First-principles data

compound & space group & case & theory & result \\
\hline
MnPtGeO6 & No. 163 & at 300 K & r2SCAN+U & lattice thermal conductivity 15 W/mK; lattice thermal conductivity without isotope scattering 15 W/mK; lattice thermal conductivity including grain-boundary scattering (100 nm grains) 9.2 W/mK; thermal diffusivity α (lattice only) 4.8 mm²/s; constant-volume heat capacity 3.05 MJ/(m³ K); heat-capacity-weighted anharmonic linewidth-to-frequency ratio in percent 1.0 \\
CrTeS4 & P2/m & at 300 K & r2SCAN+rVV10 & κ_L,a 15 W/mK; lattice thermal conductivity along the b axis 20 W/mK; lattice thermal conductivity along the c axis 2.2 W/mK \\
ZrPdSn & F-43m & at 300 K & r2SCAN & lattice thermal conductivity 15 W/mK; lattice thermal conductivity without isotope scattering 16 W/mK; lattice thermal conductivity including grain-boundary scattering (100 nm grains) 8.7 W/mK; thermal diffusivity α (lattice only) 8.2 mm²/s; constant-volume heat capacity 1.84 MJ/(m³ K); heat-capacity-weighted anharmonic linewidth-to-frequency ratio in percent 0.39 \\
RbBi3S5 & No. 62 & at 300 K & r2SCAN+rVV10 & lattice thermal conductivity 0.84 W/mK; lattice thermal conductivity without isotope scattering 0.84 W/mK; lattice thermal conductivity including grain-boundary scattering (100 nm grains) 0.75 W/mK; thermal diffusivity α (lattice only) 0.59 mm²/s; constant-volume heat capacity 1.41 MJ/(m³ K); heat-capacity-weighted anharmonic linewidth-to-frequency ratio in percent 5.4 \\